First-principles data

crystal; case; functional; remark; result
α-cristobalite SiO2(101) with 4.9 single silanols per nm²; "reaction O-Sn(OMe)3* + NH3 → O-Sn(NH2)(OMe)2* + MeOH (co-reactant's ligand exchange; following O-H* + Sn(OMe)4 → O-Sn(OMe)3* + MeOH; the grafted Sn is bonded to one O and one OH of the surface), 1.63 nm² cell"; rev-vdW-DF2//r2SCAN+rVV10; r2SCAN+rVV10 missed its lab check on barriers; "ΔE‡ relative to the adsorbed reactants 0.59 eV; ΔETS (vs. separated reactants) -0.48 eV; activation barrier for the reverse reaction, starting from the adsorbed products 0.02 eV; overall energy barrier including desorption (largest rise from any state to a subsequent one) 1.46 eV"
Si(100)-(2×1) with a monolayer of hydrogen (one H on every dimerized Si); reaction Si-H* + MgCp2 → Si-C5H5* + MgH(C5H5) (ligand's swap with surface hydrogen), A_cell = 1.18 nm²; RPBE//r2SCAN+rVV10; not checked against measurements; "ΔE‡ relative to the adsorbed reactants 1.90 eV; ΔETS (vs. separated reactants) 2.24 eV; activation barrier for the reverse reaction, starting from the adsorbed products 0.23 eV; overall energy barrier including desorption (largest rise from any state to a subsequent one) 2.24 eV"
β-Si3N4(0001) with 6.0 NH2 and 6.0 NH per nm²; "etch step (*N)2(*NH)GeF + HF(g) + H2O(g) → (*N)2GeF2···*NH2 + H2O(g) (HF adding across the Ge-N back bond (to *NH), with H2O as the proton's relay; Ge in place of the reacting Si atom), 1.50 nm² cell"; HSE06-D3(BJ)//r2SCAN+rVV10 with a CCSD(T) cluster correction; "r2SCAN+rVV10 missed its lab check on barriers; a proton is already shared or passed in the adsorbed state"; "reaction barrier measured from the adsorbed initial state 1.33 eV; overall energy barrier (largest increase from any state to a subsequent one, including desorption) 1.33 eV"
otherwise adsorbate-free Ge(001)-(2×1); "reaction SiHCl2* → SiCl2* + H* (decomposition of an adsorbed fragment; the group's H moves to a surface Ge atom that is bonded to its site, and its Si atom bonds to a surface Ge atom that is bonded to its site) at neighbouring atoms of two dimers in one row (Ge-SiHCl2 and Ge-H), in-plane supercell area 2.56 nm²"; HSE06-D3(BJ)//r2SCAN+rVV10; "r2SCAN+rVV10 missed its lab check on barriers; the reference surface relaxed to a lower form"; "forward reaction barrier, Ea,fwd 0.86 eV; activation energy for the back reaction 0.73 eV"